[GGA-PBEsol] cubic gallium phosphide, interstitial zinc (Znᵢ) diffusion, path: the lowest for long-range travel, charge +2 (remark: not checked against measurements): diffusion energy barrier = 0.59 eV, activation volume for migration (positive when the barrier increases with pressure) = 0.3 Å3, strain derivative of the migration barrier for biaxial strain in the (001) plane (tensile positive) = -2 meV/%, minimum strain derivative of the migration barrier over orientations, uniaxial stress along [110] (tensile strain positive) = -9 meV/%, upper limit over orientations of the slope of hopping barrier versus tensile strain, uniaxial loading along [110] = 7 meV/%
[r²SCAN] NiSi2 in Fm-3m, Sn migration by the interstitial mechanism (remark: not checked against measurements): 3D migration barrier = 2.03 eV, solution energy at the highest saddle point, relative to bulk Sn = 7.82 eV
[r²SCAN] tetragonal MoSi₂ (molybdenum disilicide) in I4/mmm, No. 139, interstitial antimony (Sbᵢ) diffusion (remark: not checked against measurements): Em in the (001) plane = 2.90 eV, Em (3D), upper bound = 4.04 eV
[r²SCAN] hexagonal NbSi₂ (niobium disilicide) in P6₂22, No. 180, interstitial tantalum (Taᵢ) diffusion (remark: not checked against measurements): activation energy for migration in the [001] direction = 1.00 eV, 3D migration barrier = 1.29 eV, solution energy at the highest saddle point, relative to bulk Ta = 5.62 eV, relative energy of the true interstitial configuration, referenced to the most stable configuration with the atom on a host site = 0.10 eV, interstitial migration energy Em along a path that never takes a substitutional site = 0.89 eV
[RPBE on r2SCAN geometries] orthorhombic ZrSi₂ (zirconium disilicide) in Cmcm, No. 63, chromium diffusion via vacancies, substitutional on the Zr site, bound to V_Zr, lattice parameters c < a < b (remark: not checked against measurements; an upper bound; activation energies built on it missed their lab check): activation energy for migration in the [100] direction = 3.88 eV, upper limit of the migration energy within the (010) plane = 4.02 eV, Em (3D), upper bound = 5.10 eV, E_saddle,max (solute hops) − E_min (solute–vacancy pair) = 2.82 eV
[optB86b-vdW on r2SCAN geometries] orthorhombic MoN (molybdenum mononitride) in Pnma, No. 62, interstitial germanium (Geᵢ) diffusion, setting with b shortest and a longest (remark: not checked against measurements; the perfect host can distort, which makes this less sure): activation energy for migration in the [010] direction = 3.06 eV, Em in the (100) plane = 3.11 eV, Em (3D), upper bound = 3.66 eV, solution energy at the highest saddle point, relative to bulk Ge = 9.98 eV, relative energy of the true interstitial configuration, referenced to the most stable configuration with the atom on a host site = 2.15 eV, interstitial migration energy Em along a path that never takes a substitutional site = 3.03 eV
[optB86b-vdW on r2SCAN geometries] cubic CoSi₂ (cobalt disilicide) in Fm-3m, No. 225, interstitial chromium (Crᵢ) diffusion (remark: not checked against measurements): 3D migration barrier = 3.11 eV, solution energy at the highest saddle point, relative to bulk Cr = 2.72 eV
[optB86b-vdW on r2SCAN geometries] cubic RhAl (rhodium aluminide) in Pm-3m, No. 221, osmium diffusion via vacancies, substituting for Rh, as a complex with a vacant Rh site (remark: not checked against measurements; activation energies built on it missed their lab check): 3D migration barrier = 4.40 eV, E_saddle,max (solute hops) − E_min (solute–vacancy pair) = 4.40 eV
[r²SCAN] TiB2 in P6/mmm, V migration by the vacancy mechanism, on Ti's site, paired with a vacancy of Ti (remark: not checked against measurements; activation energies built on it missed their lab check): Em in the (001) plane = 6.00 eV, Em (3D), upper bound = 8.82 eV, E_saddle,max (solute hops) − E_min (solute–vacancy pair) = 6.00 eV
[RPBE on r2SCAN geometries] cubic Ag (silver) in Fm-3m, No. 225, cobalt diffusion via vacancies, substituting for Ag, as a complex with a vacant Ag site (remark: not checked against measurements): 3D migration barrier = 0.65 eV, E_saddle,max (solute hops) − E_min (solute–vacancy pair) = 0.65 eV, vacancy–solute binding energy, positive for attraction = 0.01 eV
[r²SCAN] alpha-quartz germania in P3₁21, No. 152, interstitial indium (Inᵢ) diffusion, path: the lowest for long-range travel along one line, charge +3 (remark: an unconfirmed saddle; not checked against measurements): diffusion energy barrier = 0.44 eV
[GGA-PBEsol] Au in Fm-3m, Re migration by the vacancy mechanism, path: the lowest for long-range travel, on Au's site, paired with a vacancy of Au: diffusion energy barrier = 1.73 eV